According to r²SCAN shifted to the HSE06 gap, PtTiO4 (I41md) has a long-wavelength index of refraction of 2.64, an electronic contribution to the dielectric constant of 6.97, a n at 589 nm of 2.82, a birefringence Δn at long wavelengths of 0.185, a 589 nm birefringence of 0.212 and a photon energy at which the direct absorption coefficient reaches 1 μm⁻¹ of 2.85 eV.
At the DFT-r2SCAN level, Sr5Au4Ge (P4/mmm, No. 123) shows a density of states at the Fermi level with spin-orbit coupling of 0.58 per eV per atom.
At the r²SCAN+rVV10 level, C9H5NO3 (Pbcn, No. 60) shows an average Bader volume of C of 9.2 Å3, an average Bader volume of H of 5.7 Å3, an average Bader volume of O of 19.1 Å3 and an average Bader volume of N of 11.0 Å3.
At the DFT-r2SCAN level, TaIrB3 (Cmcm, No. 63) shows a ħω_p of 4.64 eV, an rms band velocity at the Fermi level of 5.71 ×10⁵ m/s, a ρ0 × λ of 13.9 ×10⁻¹⁶ Ω m², a min. plasma freq. of 3.35 eV, a maximum Drude plasma frequency of 5.53 eV and a ρλ along the most favorable axis of 10.3 ×10⁻¹⁶ Ω m².
According to DFT-HSE06, Np2OF8 (Immm, No. 71) has a calculated band gap of 3.57 eV.
According to DFT-r2SCAN, Ba2Mg3AlGe4 (P-4m2, No. 115) has a Vzz at the Ba nucleus of -1.39 ×10²¹ V/m², a ηQ(Ba) of 0.84, an unsigned quadrupole coupling constant (QCC) of Ba of 7.93 MHz, a highest NQR transition frequency for Ba of 4.41 MHz, a Vzz at the Al nucleus of -0.13 ×10²¹ V/m² and a ηQ(Al) of 0.00.
According to r²SCAN+rVV10 shifted to the HSE06 gap, NaCaCl3 (R-3, No. 148) has a no(589 nm) of 1.65 and a nc(589 nm) of 1.64.
At the r²SCAN+rVV10 level, NaAgCaBr4 (Imma) shows a hole mass along the b-axis of 1.7 m_e, a hole eff. mass (c direction) of 2.1 m_e and an effective mass of holes in the a direction of 2.7 m_e.
At the DFT-r2SCAN level, Mg2TiSnO6 (R3, No. 146) shows a cell volume per atom of 10.6 A^3/atom.
At the r²SCAN+rVV10 level, C3H3O2N4I (P-1, No. 2) shows an enthalpy of formation of 0.07 eV per atom.
At the r²SCAN+U shifted to the HSE06 gap level, Ca2ScWO6 (P21/c, No. 14) shows a long-wavelength index of refraction of 2.22, an electronic contribution to the dielectric constant of 4.91, a n at 589 nm of 1.86, a birefringence Δn at long wavelengths of 0.045, a 589 nm birefringence of 0.315 and a photon energy at which the direct absorption coefficient reaches 1 μm⁻¹ of 1.64 eV.
According to r²SCAN+U, YMoO3 (Pnma, No. 62) has a B0 of 186 GPa.